DFT results

Compound & System & Theory & Remark & Specific surface energy [J m⁻²] \\
\hline
(10-11)-oriented AlB2-type chromium diboride surface & thickness t = 7.7 Å & TM & doubtful: it includes the strain energy of another functional's geometry & 2.02 \\